Calculated properties

α-cristobalite SiO2(101) with 4.9 single silanols per nm², etch step (*O)3Si(OCH3) + HF(g) + H2O(g) → (*O)2SiF(OCH3) + *OH + H2O(g) (HF breaking the Si-O back bond, with H2O as the proton's relay), 1.63 nm² cell; HSE06-D3(BJ)//r2SCAN+rVV10; calculated initial thin-slab band gap including surface states: 7.31 eV; highest occupied level of the slab relative to the vacuum level before reaction: -8.57 eV; lowest unoccupied level of the slab relative to the vacuum level before reaction: -1.26 eV; calculated HOMO–LUMO gap of the thin slab after the step (including surface states, any gaseous product removed): 7.47 eV; top of the slab's occupied states relative to vacuum at the end of the step, with any evolved gas removed: -8.68 eV; lowest unoccupied energy level of the slab relative to vacuum after the reaction step and removal of any gaseous product: -1.21 eV